{"compound": "dissociation of adsorbed CH2CCH2 into adsorbed CH2CCH and H on Ru(0001)", "method": "r2SCAN+rVV10//rev-vdW-DF2", "remark": "the same calculation in rev-vdW-DF2 missed its lab check", "activation energy (Ea) relative to the adsorbed reactant state [eV]": 0.44, "TS energy vs. gas-phase reactant [eV]": -2.45}